[r2SCAN+D4+SOC] RbMgH2F (space group P4/mmm), under uniaxial strain of +1.5% in the [110] direction: energy relative to the unstrained cell = 0.815 meV/atom, uniaxial stress, positive in tension = 1.269 GPa
[GFN1-xTB (tight binding)] zinc-blende BP (space group F-43m), -2.4% uniaxial strain along [001]: energy relative to the unstrained cell = 5.627 meV/atom, uniaxial stress, positive in tension = -6.226 GPa
[PBEsol] Ag4Cl3Br (space group I-42m), under uniaxial strain of -0.75% in the [001] direction: energy relative to the unstrained cell = 0.018 meV/atom, uniaxial stress, positive in tension = -0.028 GPa
[r²SCAN] MgZn2O3 (space group P3m1), biaxially strained by +4.5% in the (0001) plane, cell otherwise fixed: energy relative to the unstrained cell = 45.60 meV/atom, mean in-plane stress, positive in tension = 12.59 GPa
[r²SCAN] InGa2N3 (space group I-4m2), under uniaxial strain of +3% in the [001] direction: energy relative to the unstrained cell = 5.433 meV/atom, uniaxial stress, positive in tension = 4.798 GPa
[vdW-DF3-opt2] Cs2PtCl2Br2 (space group Pmm2), biaxially strained by -3% in the (001) plane, cell otherwise fixed: energy relative to the unstrained cell = 8.116 meV/atom, mean in-plane stress, positive in tension = -1.153 GPa
[PBEsol] In2PAs (space group P3m1), -1.2% equibiaxial strain in (0001): energy relative to the unstrained cell = 3.152 meV/atom, mean in-plane stress, positive in tension = -1.601 GPa
[MACE-MPA-0+D3(BJ) (machine-learned potential)] thortveitite-type scandium pyrogermanate, biaxially strained by +1.5% in the (100) plane, cell otherwise fixed: energy relative to the unstrained cell = 5.523 meV/atom, mean in-plane stress, positive in tension = 4.529 GPa
[GFN1-xTB (tight binding)] Ge7Si3 (space group R3m), biaxially strained by +2.4% in the (11-20) plane, cell otherwise fixed: energy relative to the unstrained cell = 13.43 meV/atom, mean in-plane stress, positive in tension = 3.524 GPa
[r2SCAN+D3(BJ)+SOC] brownmillerite-type Sr2In2O5, under uniaxial strain of +1.6% in the [100] direction: energy relative to the unstrained cell = 1.289 meV/atom, uniaxial stress, positive in tension = 1.679 GPa
[Tersoff (force field)] beta-beryllium oxide, under uniaxial strain of -1% in the [110] direction: energy relative to the unstrained cell = 1.193 meV/atom, uniaxial stress, positive in tension = -4.232 GPa
[PET-MAD-S 1.6 (machine-learned potential)] TaIr2Cu (space group I4/mmm), +1.6% biaxial strain in the (001) plane, other dimensions held: energy relative to the unstrained cell = 11.09 meV/atom, mean in-plane stress, positive in tension = 7.341 GPa
[r²SCAN] titanium dioxide-B, under uniaxial strain of +1% in the [010] direction, other dimensions fixed: energy relative to the unstrained cell = 1.247 meV/atom, uniaxial stress, positive in tension = 3.313 GPa
[OFR2] CsRb2ReO4 (space group I-4), +1.6% equibiaxial strain in (001): energy relative to the unstrained cell = 1.950 meV/atom, mean in-plane stress, positive in tension = 0.948 GPa
[HSE06] BaNbP2O8 (space group C2/m), under uniaxial strain of +0.75% in the [100] direction: energy relative to the unstrained cell = 0.151 meV/atom, uniaxial stress, positive in tension = 0.462 GPa
[PET-MAD-S 1.6+D3(BJ) (machine-learned potential)] Na4RaP2 (space group R-3m), under uniaxial strain of -3% in the [1-100] direction, other dimensions fixed: energy relative to the unstrained cell = 5.392 meV/atom, uniaxial stress, positive in tension = -2.350 GPa
[r2SCAN+D3(BJ)] AcHgO6I (space group P312), +3% equibiaxial strain in (0001): energy relative to the unstrained cell = 18.22 meV/atom, mean in-plane stress, positive in tension = 6.215 GPa
[Stillinger-Weber (force field)] Zn2SSe (space group R3m), -1% equibiaxial strain in (0001): energy relative to the unstrained cell = 1.847 meV/atom, mean in-plane stress, positive in tension = -1.418 GPa
[r²SCAN] LiHgBiF6 (space group P3), -0.5% uniaxial strain along [0001]: energy relative to the unstrained cell = 0.085 meV/atom, uniaxial stress, positive in tension = -0.429 GPa
[PBEsol] CaMgPH (space group R-3m), +1% equibiaxial strain in (11-20): energy relative to the unstrained cell = 1.160 meV/atom, mean in-plane stress, positive in tension = 1.012 GPa
[rVV10] Ga4TeSeS2 (space group Cm), -1% equibiaxial strain in (100): energy relative to the unstrained cell = 1.615 meV/atom, mean in-plane stress, positive in tension = -1.014 GPa
[PBEsol] tetragonal zircon bismuth vanadate (space group I4_1/amd), under uniaxial strain of -0.8% in the [100] direction: energy relative to the unstrained cell = 0.494 meV/atom, uniaxial stress, positive in tension = -1.406 GPa
[PET-OMat-S (machine-learned potential)] zinc-blende BeSe (space group F-43m), +3% biaxial strain in the (001) plane: energy relative to the unstrained cell = 12.58 meV/atom, mean in-plane stress, positive in tension = 3.775 GPa
[r²SCAN] HgCd4SeTe4 (space group R3m), +1.5% equibiaxial strain in (0001): energy relative to the unstrained cell = 3.461 meV/atom, mean in-plane stress, positive in tension = 1.074 GPa